DFT results

[DD-RSH-CAM with spin-orbit coupling] famatinite-type InGa₃P₄ (No. 121): calculated Eg^dir − Eg (DD-RSH-CAM) = 0.00 eV
[DD-RSH-CAM with spin-orbit coupling] cubic TlRa₂NbO₆ (No. 225): calculated Eg^dir − Eg (DD-RSH-CAM) = 0.30 eV
[DD-RSH-CAM with spin-orbit coupling] trigonal Ca₃Bi₂ (No. 164): calculated Eg^dir − Eg (DD-RSH-CAM) = 0.00 eV
[DD-RSH-CAM with spin-orbit coupling] orthorhombic LiSrSb (No. 62): calculated Eg^dir − Eg (DD-RSH-CAM) = 0.00 eV
[DD-RSH-CAM with spin-orbit coupling] trigonal GaTeI (No. 156): calculated Eg^dir − Eg (DD-RSH-CAM) = 0.00 eV
[DD-RSH-CAM with spin-orbit coupling] rhombohedral GeCl₃ (No. 148): calculated Eg^dir − Eg (DD-RSH-CAM) = 0.00 eV
[DD-RSH-CAM with spin-orbit coupling] tetragonal Zn(SeCN)₂ (No. 82): calculated Eg^dir − Eg (DD-RSH-CAM) = 0.30 eV
[DD-RSH-CAM with spin-orbit coupling] orthorhombic NaAlTe₂ (No. 33): calculated Eg^dir − Eg (DD-RSH-CAM) = 0.00 eV
[DD-RSH-CAM with spin-orbit coupling] orthorhombic KICl₂ (No. 61): calculated Eg^dir − Eg (DD-RSH-CAM) = 0.08 eV
[DD-RSH-CAM with spin-orbit coupling] orthorhombic InBr (No. 63): calculated Eg^dir − Eg (DD-RSH-CAM) = 0.34 eV
[DD-RSH-CAM with spin-orbit coupling] orthorhombic K₂NaInP₂ (No. 72): calculated Eg^dir − Eg (DD-RSH-CAM) = 0.00 eV
[DD-RSH-CAM with spin-orbit coupling] rhombohedral Mg₉Se₈Br₂ (No. 166): calculated Eg^dir − Eg (DD-RSH-CAM) = 0.73 eV
[DD-RSH-CAM with spin-orbit coupling] hexagonal CsLaO₂ (No. 194): calculated Eg^dir − Eg (DD-RSH-CAM) = 0.00 eV
[DD-RSH-CAM with spin-orbit coupling] tetragonal NaInTe₂ (No. 122): calculated Eg^dir − Eg (DD-RSH-CAM) = 0.00 eV
[DD-RSH-CAM with spin-orbit coupling] orthorhombic ScOI (No. 59): calculated Eg^dir − Eg (DD-RSH-CAM) = 0.05 eV
[DD-RSH-CAM with spin-orbit coupling] rhombohedral NaTlCl₃ (No. 146): calculated Eg^dir − Eg (DD-RSH-CAM) = 0.52 eV